Simulation summary

We ran LAK on r2SCAN geometries on zinc-blende SiC (3C, F-43m) containing 7.6×10²⁰ Sn atoms/cm³ in place of 1.56% of the C atoms (periodic array of neutral dopants, at the undoped r2SCAN lattice, no spin-orbit coupling) (remark: not checked against measurements) and found that its computed mean energy of the lowest impurity band in the gap (above the valence band edge) is 0.75 eV, its computed bottom of the lowest impurity band in the gap (above the valence band edge) is 0.57 eV, its computed top of the lowest impurity band in the gap (above the valence band edge) is 1.23 eV, its filling of the lowest impurity band in the gap is 100 %, its share on Sn of the lowest impurity band in the gap is 35 % and its share on Sn's neighbors of the lowest impurity band in the gap is 22 %.